Calculated properties

When Mg-decorated Σ3 (111)[1-10] STGB of BCC Mo (substitutional at Mo site, 2.91 solute atoms/nm²) is calculated with r2SCAN, the min. Mg-Mo interatomic distance, d_min is 2.89 Å, the net Bader charge of the Mg solute atom is 1.55 e and the grain boundary expansion relative to the clean boundary, measured along the boundary normal is 0.07 Å.